Computed values

According to r2SCAN meta-GGA, Ca<sub>3</sub>Pd<sub>4</sub>Si<sub>4</sub> (Immm) has a product of resistivity and electron mean free path along the least favourable axis of 33.7 ×10⁻¹⁶ Ω m².